Calculated properties

rock-salt columbium carbide [Fm-3m], point defect Cd_{Nb}, substituted fraction x = 1/16 / r2SCAN meta-GGA / energy of substitution: 5.75 eV
Al2Co3Si(110) surface [P4/mmm], 7.9 Å thin film / HSE06 hybrid DFT (remark: doubtful: it includes the strain energy of another functional's geometry) / surface energy per unit area: 1.94 J/m2
α-copper indium selenide, point defect Ag_{Cu}, substituted fraction x = 1/10 / HSE06 hybrid DFT / theoretical widest DOS gap near the Fermi level E_F: 0.778 eV / theoretical HOMO-LUMO energy gap ΔE_HL: 0.778 eV; vs experiment: undoped CuInSe2 (chalcopyrite, I-42d): band gap 1.04 eV
Sn2Ta(101) surface [I4/mcm], 4.3 Å thin film / PET-OMat-S (machine-learned potential) (remark: doubtful: the cells may differ in a second way, such as a distortion that only some of them made, so their differences needn't come from the stated change) / surface energy per unit area: 0.85 J/m2
Al6NiZn2 [P-62m] / MACE-MPA-0 (machine-learned potential) / compression modulus: 77 GPa
Ni4S [P-42_1c] / GGA-PBEsol / frequency of the lowest Γ-point optical mode (negative values denote imaginary frequencies): 112.0 1/cm
Sn3O4 [P21/c], Si substituting for Sn (3-fold site), 1 in 12 / PET-OMat-S (machine-learned potential) (remark: doubtful: it includes the strain energy of another functional's geometry) / energy of substitution: -0.61 eV
Nb2TlV3 [Amm2] / HISS+SOC / DOS within ~0.4 eV of E_F: 0.475 states/eV per atom / ΔH_mix relative to V5Tl (Cmmm) and Nb5Tl (Cmmm): 23.43 meV per atom
CuRh2Si [Fm-3m], point defect Mn_{Cu}, substituted fraction x = 1/8 / r2SCAN meta-GGA / DOS within ~0.4 eV of E_F: 0.372 states/eV per atom / degree of spin polarisation around E_F: -0.98 % / total spin moment m_s of the cell: 5.226 μ_B / maximum atom-resolved spin moment: 3.930 μ_B
BeBr4Cu2 [I-42m] / DFT-LDA (remark: doubtful: it includes the strain energy of another functional's geometry) / formation energy per atom: -0.78 eV/atom
AsBi2Ca4O12P [Cm] / r2SCAN meta-GGA / formation energy per atom: -2.54 eV/atom
Au2Ca7Pd2(010) surface [Imm2], 7.6 Å thin film / r2SCAN meta-GGA / mean nearest-neighbour distance: 2.885 angstrom / slab thickness between the outermost nuclei: 6.108 angstrom / shortest interatomic distance d_min: 2.798 angstrom
Ge2Pt3SiTi3(100) surface [Imm2], 4.2 Å thin film / r2SCAN meta-GGA / surface energy per unit area: 2.03 J/m2
AgCu4In [F-43m] / BLYP / DOS within ~0.4 eV of E_F: 0.326 states/eV per atom
K2LiGaF6 [Fm-3m] / GGA-PBEsol / theoretical widest DOS gap near the Fermi level E_F: 6.430 eV / theoretical HOMO-LUMO energy gap ΔE_HL: 6.430 eV
Al5Se8(001) surface [F-43m], 5.2 Å thin film / HSE06 hybrid DFT / DOS within ~0.2 eV of E_F: 0.300 states/eV per atom
AgCd2GaTe4 [Pm] / r2SCAN meta-GGA / compression modulus: 41 GPa
CdHg2Se2Te [Cmc21], (100) surface, 6.6 Å film / GGA-PBEsol / theoretical smallest valence-to-conduction band gap at the same k-point: 1.437 eV
La2NaTe4Tl [P2/m], point defect Cd_{Tl}, substituted fraction x = 1/4 / r2SCAN meta-GGA / theoretical widest DOS gap near the Fermi level E_F: 0.799 eV / theoretical HOMO-LUMO energy gap ΔE_HL: 0.000 eV
ClCr2ISe2 [Pmm2], sheet, 1 monolayer / r2SCAN+rVV10 / maximum atom-resolved spin moment: 3.012 μ_B
HfCoSi [P4/nmm], (100) surface, 5.5 Å film / r2SCAN meta-GGA / mean nearest-neighbour distance: 2.408 angstrom / slab thickness between the outermost nuclei: 3.839 angstrom / shortest interatomic distance d_min: 2.234 angstrom
Ag3Cu2LiP2S8 [C2] / HSE06 hybrid DFT / theoretical bandgap energy: 2.68 eV
AlInMg6Sr [P4mm] / optB88-vdW / formation energy per atom: -0.16 eV/atom
As2Ga6P3Sb [Pmm2], neutral point defect Sb_{P} (site 2 of 3), 24-atom cell, chemical potentials of the pure elements / vdW-DF3-opt1 (remark: doubtful: it includes the strain energy of another functional's geometry) / defect formation energy: 0.75 eV